formula  system  functional  remark  result
hydroxyl-terminated α-Al₂O₃(0001), 15.3 bridging OH per nm²  reaction O-AlMe2* + O3 → O-AlMe(OOOMe)* (oxidant's insertion; following O-H* + AlMe3 → O-AlMe2* + CH4; the grafted Al is bonded to one O and one OH of the surface), 1.37 nm² simulation cell  HSE06-D3(BJ)//r²SCAN+rVV10  not checked against measurements; a barrierless path may exist; a lower path may exist; a spin crossing wasn't calculated; its electronic state is in doubt; one determinant describes ozone poorly; the surface has already gained unpaired spins  Ea (relative to the adsorbed state) 0.31 eV; effective energy barrier (largest climb from any state to any later state on the path) 0.31 eV
amorphous SiO₂ surface bearing 4.1 OH per square nanometre  etch step (*O)3Si(OH) + HI(g) → (*O)3SiI + H2O(g) (HI replacing OH), initial d(Si–O) = 1.59, 1.61, 1.64, 1.65 Å at one Si site, 1.45 nm² supercell  ωB97M-V//r²SCAN+rVV10  r2SCAN+rVV10 missed its lab check on barriers; a lower path may exist; one patch of a glass that a learned potential made; one site of one small amorphous model; the surface is metastable, as it has a lower form  activation energy Ea, referenced to the adsorbed state 1.50 eV; saddle-point energy relative to the separated reactants 1.22 eV; ETS − E_products(ads) 1.11 eV
H-covered Si(110) with one adatom bound to each topmost Si  etch step (*Si)(*SiH)SiF2 + HCl(g) → (*SiH)SiClF2 + *SiH (HCl breaking the Si-Si back bond; once the site has reacted with 1 HF), lateral cell size: 1.25 nm²  r²SCAN+rVV10  this method missed its lab check on barriers  forward barrier from the adsorbed state 1.86 eV; saddle-point energy relative to the separated-reactant asymptote 1.62 eV; backward barrier 3.10 eV
clean Si(001)-2×1  reaction Ge2H6(g) → Ge2H5* + H* (dissociative adsorption; Ge2H5 goes to the Ge atom and H to the Si atom) at the two atoms of one dimer (bare Si and bare Ge), 2.36 nm² cell  RPBE//r²SCAN+rVV10  r2SCAN+rVV10 missed its lab check on barriers; a barrierless path may exist  Ea (relative to the adsorbed state) 0.33 eV; ΔETS with reactants at infinite separation as reference 0.36 eV; reverse activation barrier Ea(rev) 1.81 eV; effective energy barrier (largest climb from any state to any later state on the path) 0.36 eV
amorphous HfF₄ model  ligand transfer F* + SiCl4 → Cl* + SiFCl3, which hands Cl to a top Hf atom (originally bonded to 6 F), in-plane supercell area: 1.39 nm2  r²SCAN+rVV10  this method missed its lab check on barriers; one site of one small amorphous model  activation energy Ea, referenced to the adsorbed state 0.61 eV; saddle-point energy relative to the separated reactants 0.09 eV; ETS − E_products(ads) 0.92 eV; overall barrier including desorption (largest rise from any state to a later one) 0.61 eV
amorphous Si₃N₄ with 4.3×10¹⁴ cm⁻² NH₂ and 4.3×10¹⁴ cm⁻² NH  reaction W(CO)6 → WC6O6* (in which the surface's Si-N bond parts), 1.16 nm² periodic slab model  rev-vdW-DF2//r²SCAN+rVV10  r2SCAN+rVV10 missed its lab check on barriers; its edge-sharing tetrahedra may be unusually reactive; one patch of a glass that a learned potential made; the slab has a lower form  activation energy Ea referenced to the adsorbed state 1.11 eV; ΔE‡ relative to the separated reactants 0.64 eV
(10-10) surface of fluorinated wurtzite-type ZnO, 11.9 F atoms/nm²  ligand transfer F* + SiCl2(CH3)2 → Cl* + SiFCl(CH3)2, which hands Cl to a top Zn atom (originally bonded to 4 F and 1 O), in-plane supercell area: 1.34 nm2  RPBE//r²SCAN+rVV10  r2SCAN+rVV10 missed its lab check on barriers; a higher saddle may lie on the way; the surface is metastable, as it has a lower form  activation energy Ea, referenced to the adsorbed state 0.64 eV; saddle-point energy relative to the separated reactants 1.10 eV; ETS − E_products(ads) 1.83 eV; overall barrier including desorption (largest rise from any state to a later one) 1.10 eV
amorphous InGaZnO4 with 6.9 OH per nm²  reaction O-H* + O-SiH2(NEt2)* → (O)2SiH2* + HNEt2 (later ligand exchange; following O-H* + SiH2(NEt2)2 → O-SiH2(NEt2)* + HNEt2; the grafted Si is bonded to one O of the surface), 1.16 nm² cell  HSE06-D3(BJ)//r²SCAN+rVV10  r2SCAN+rVV10 missed its lab check on barriers; may be largely strain; one patch of a glass that a learned potential made  activation energy 0.87 eV; barrier for the back reaction of the adsorbed products 0.19 eV; overall energy barrier including desorption (largest rise from any state to a later one) 1.68 eV
bare TiN(100) surface  reaction MoCl5 → MoCl4* + Cl* at a full inhibitor layer of benzotriazole (bound by benzotriazole → C6H4N3* + ½ H2; 5.0 per nm²), 1.78 nm² periodic slab model  r²SCAN+rVV10  not checked against measurements; from a constrained structure, not a true saddle; its electronic state is in doubt; the adsorbed precursor is ionized, so this holds only at about one per cell  activation energy Ea referenced to the adsorbed state 4.54 eV
bare W(110)  reaction C6H6 → C6H5* + H* (by C-H scission), 1.13 nm² cell  r²SCAN+rVV10  this method missed its lab check on barriers  activation energy Ea referenced to the adsorbed state 0.91 eV; ΔE‡ relative to the separated reactants -2.02 eV
hydrogen-terminated 4H-SiC(0001) surface  reaction NH3(g) + H* → NH2* + H2(g) (exchange with a surface group; the two bonds swap partners) at a surface Si atom, 0.98 nm² simulation cell  ωB97M-V//r²SCAN+rVV10 with a CCSD(T) cluster correction  not checked against measurements  Ea (relative to the adsorbed state) 1.71 eV; ΔETS with reactants at infinite separation as reference 1.59 eV; barrier for the back reaction of the adsorbed products 2.17 eV; overall energy barrier including desorption (largest rise from any state to a later one) 1.71 eV
bare amorphous HfO2  reaction HfCl4 → HfCl3* + Cl*, 1.19 nm² cell  HSE06-D3(BJ)//r²SCAN+rVV10  r2SCAN+rVV10 missed its lab check on barriers; an unconfirmed saddle; one patch of a glass that a learned potential made; other bonds change too; the adsorbed molecule has a nearly broken bond  activation energy Ea referenced to the adsorbed state 0.04 eV
borosilicate glass (BSG) with 4 B atoms per 15 Si atoms (Si₃₀B₈O₇₂ cell)  reaction Si-O + H2O → Si-OH + H-O of one molecule with one Si-O bond, reaction at the bond whose TS lies lowest of those examined  rev-vdW-DF2 on r²SCAN+rVV10 geometries  barely checked against measurements; the glass is a bond-switching model; probably about 0.2 eV too low, to judge by coupled cluster on molecules  energy barrier relative to the most stable pre-reaction complex at the bond 0.50 eV
amorphous WO₃ surface bearing 4.1 OH groups per square nanometer, a model of the native oxide on W metal  reaction O-H* + RuO4 → O* and (RuO4·H)*, 1.46 nm² periodic slab model  optB88-vdW//r²SCAN+rVV10  r2SCAN+rVV10 missed its lab check on barriers; one patch of a glass that a learned potential made  activation energy Ea referenced to the adsorbed state 1.25 eV; ΔE‡ relative to the separated reactants 0.56 eV
OH-covered Cu₂O(100) (5.6 bridging OH per nm²), a model for native Cu oxide  reaction O-H* + RuCpEt(CO)2 → O-RuEt(CO)2* + CpH (RuCpEt(CO)2 = dicarbonyl(cyclopentadienyl)(ethyl)ruthenium), 1.43 nm² periodic slab model  optB88-vdW//r²SCAN+rVV10  r2SCAN+rVV10 missed its lab check on barriers; a higher saddle may lie on the way  activation energy Ea referenced to the adsorbed state 1.41 eV; ΔE‡ relative to the separated reactants 0.55 eV
clean Si₀.₇₅Ge₀.₂₅(001)-(2×1) with ain-plane = a_Si (ε = −1.0%)  reaction Si2H6(g) → Si2H5* + H* (dissociative adsorption) at the two atoms of one dimer (bare Si and bare Si), 2.36 nm² simulation cell  RPBE//r²SCAN+rVV10  r2SCAN+rVV10 missed its lab check on barriers; one random arrangement of the alloy  Ea (relative to the adsorbed state) 0.15 eV; ΔETS with reactants at infinite separation as reference 0.36 eV; reverse activation barrier Ea(rev) 1.86 eV; effective energy barrier (largest climb from any state to any later state on the path) 0.36 eV
monoclinic ZrO₂(001) with a bridging hydroxyl coverage of 7.5 OH/nm²  reaction O-H* + HfCl4 → O-HfCl3* + HCl (first ligand exchange), 1.07 nm² simulation cell  r²SCAN+rVV10  this method missed its lab check on barriers; a higher saddle may lie on the way; a lower path may exist; the saddle covers only a later part of the step  Ea (relative to the adsorbed state) 1.21 eV; ΔETS with reactants at infinite separation as reference -1.54 eV; barrier for the back reaction of the adsorbed products 0.60 eV
disordered RuO2 layer on Ru(0001), with 3.8 OH per nm² (a model of ruthenium's native oxide)  reaction OH* + Hacac → acac* + H2O (Hacac = acetylacetone (enol)), 1.57 nm² cell  rev-vdW-DF2//r²SCAN+rVV10  r2SCAN+rVV10 missed its lab check on barriers; an unconfirmed saddle; its electronic state is in doubt; one patch of a glass that a learned potential made  activation energy Ea referenced to the adsorbed state 0.70 eV; ΔE‡ relative to the separated reactants -0.28 eV
Ge(001)-2x1:H  reaction H* + H* → H2(g) (recombinative desorption; both atoms leave one Ge atom) with both atoms from the first of two neighbouring top atoms that aren't dimerised (GeH-H and SnH-H), 2.56 nm² simulation cell  rev-vdW-DF2//r²SCAN+rVV10  r2SCAN+rVV10 missed its lab check on barriers  activation energy 1.49 eV; barrier for the back reaction of the adsorbed products 0.87 eV